## TbTiSi [P4/nmm], temperature: 300
r²SCAN results
remark: without scattering by electrons or spins; metallic, and in good metals electrons carry most of the heat; the lattice part leaves out scattering by electrons, so may be too high
maximum directional lattice thermal conductivity at 300 K from the Boltzmann transport equation with r2SCAN: 15.20 W/m·K
isotropic average of the lattice thermal conductivity tensor at 300 K without isotopic disorder (phonon Boltzmann equation, r2SCAN meta-GGA): 14.08 W/m·K
lattice thermal conductivity along the a axis at 300 K from the Boltzmann transport equation with r2SCAN: 15.20 W/m·K
lattice thermal conductivity along the b axis at 300 K (BTE, r2SCAN): 15.20 W/m·K
lattice contribution to the c-axis thermal conductivity at 300 K from Boltzmann transport theory at the r2SCAN level: 11.59 W/m·K

## SmHfF7 [P21], temperature: 300
r2SCAN+rVV10 results
maximum directional lattice thermal conductivity at 300 K from the Boltzmann transport equation with r2SCAN: 1.12 W/m·K
isotropic average of the lattice thermal conductivity tensor at 300 K without isotopic disorder (phonon Boltzmann equation, r2SCAN meta-GGA): 1.07 W/m·K
four-phonon scattering fraction for heat-carrying modes at 300 K from the Boltzmann transport equation with r2SCAN: 34.0 %
phonon mean free path at 50% cumulative lattice thermal conductivity at 300 K (BTE, r2SCAN): 4.0 nm
lattice thermal conductivity along the a axis at 300 K from the Boltzmann transport equation with r2SCAN: 1.02 W/m·K
lattice thermal conductivity along the b axis at 300 K (BTE, r2SCAN): 1.12 W/m·K

## Zr8Co2N [C2/m], temperature: 300
r²SCAN results
remark: without scattering by electrons; metallic, and in good metals electrons carry most of the heat; the lattice part leaves out scattering by electrons, so may be too high
maximum directional lattice thermal conductivity at 300 K from the Boltzmann transport equation with r2SCAN: 7.92 W/m·K
isotropic average of the lattice thermal conductivity tensor at 300 K without isotopic disorder (phonon Boltzmann equation, r2SCAN meta-GGA): 6.00 W/m·K
lattice thermal conductivity along the a axis at 300 K from the Boltzmann transport equation with r2SCAN: 4.73 W/m·K
lattice thermal conductivity along the b axis at 300 K (BTE, r2SCAN): 7.92 W/m·K
lattice contribution to the c-axis thermal conductivity at 300 K from Boltzmann transport theory at the r2SCAN level: 4.63 W/m·K

## ZrAuIn [F-43m], temperature: 300
r²SCAN results
maximum directional lattice thermal conductivity at 300 K from the Boltzmann transport equation with r2SCAN: 12.75 W/m·K
isotropic average of the lattice thermal conductivity tensor at 300 K without isotopic disorder (phonon Boltzmann equation, r2SCAN meta-GGA): 12.86 W/m·K
four-phonon scattering fraction for heat-carrying modes at 300 K from the Boltzmann transport equation with r2SCAN: 5.6 %
phonon mean free path at 50% cumulative lattice thermal conductivity at 300 K (BTE, r2SCAN): 73.0 nm
lattice thermal conductivity along the a axis at 300 K from the Boltzmann transport equation with r2SCAN: 12.75 W/m·K
lattice thermal conductivity along the b axis at 300 K (BTE, r2SCAN): 12.75 W/m·K

## Mg2Cd2TeSe3 [C2], temperature: 300
r²SCAN results
maximum directional lattice thermal conductivity at 300 K from the Boltzmann transport equation with r2SCAN: 5.19 W/m·K
isotropic average of the lattice thermal conductivity tensor at 300 K without isotopic disorder (phonon Boltzmann equation, r2SCAN meta-GGA): 5.10 W/m·K
four-phonon scattering fraction for heat-carrying modes at 300 K from the Boltzmann transport equation with r2SCAN: 16.0 %
phonon mean free path at 50% cumulative lattice thermal conductivity at 300 K (BTE, r2SCAN): 140.7 nm
lattice thermal conductivity along the a axis at 300 K from the Boltzmann transport equation with r2SCAN: 4.96 W/m·K
lattice thermal conductivity along the b axis at 300 K (BTE, r2SCAN): 5.02 W/m·K

## Hf6NiAl2 [P-62m], temperature: 300
r²SCAN results
remark: without scattering by electrons; metallic, and in good metals electrons carry most of the heat; the lattice part leaves out scattering by electrons, so may be too high
maximum directional lattice thermal conductivity at 300 K from the Boltzmann transport equation with r2SCAN: 3.25 W/m·K
isotropic average of the lattice thermal conductivity tensor at 300 K without isotopic disorder (phonon Boltzmann equation, r2SCAN meta-GGA): 3.25 W/m·K
lattice thermal conductivity along the a axis at 300 K from the Boltzmann transport equation with r2SCAN: 3.23 W/m·K
lattice thermal conductivity along the b axis at 300 K (BTE, r2SCAN): 3.23 W/m·K
lattice contribution to the c-axis thermal conductivity at 300 K from Boltzmann transport theory at the r2SCAN level: 3.25 W/m·K

## NiCoS4 [P21/c], temperature: 300
r²SCAN results
remark: without scattering by electrons or spins; metallic, and in good metals electrons carry most of the heat; the lattice part leaves out scattering by electrons, so may be too high
maximum directional lattice thermal conductivity at 300 K from the Boltzmann transport equation with r2SCAN: 11.88 W/m·K
isotropic average of the lattice thermal conductivity tensor at 300 K without isotopic disorder (phonon Boltzmann equation, r2SCAN meta-GGA): 11.08 W/m·K
lattice thermal conductivity along the a axis at 300 K from the Boltzmann transport equation with r2SCAN: 11.88 W/m·K
lattice thermal conductivity along the b axis at 300 K (BTE, r2SCAN): 10.46 W/m·K
lattice contribution to the c-axis thermal conductivity at 300 K from Boltzmann transport theory at the r2SCAN level: 10.08 W/m·K